Simulation summary

Calculations on a surface Hf atom (bonded to 6 O, and to N of the adsorbate; 1.3 Å below the adsorbate-free surface's top heavy atom; one of 2 alike) beside reacted benzotriazole (split into C6H4N3 (on Hf) and H (on O)) on bare monoclinic HfO2(-111) (coverage 0.76 per nm²) with PBEsol ΔSCF on r2SCAN+rVV10 geometries (remark: its lab check passed, but had no case like this; its calibration, in a metal, may not carry over; other products may be lower; less sure for a transition metal in a compound) yield a Hf 4f7/2 BE (vs. E_vac of the adsorbate-free surface, one-point calibration to experiment) of 21.16 eV.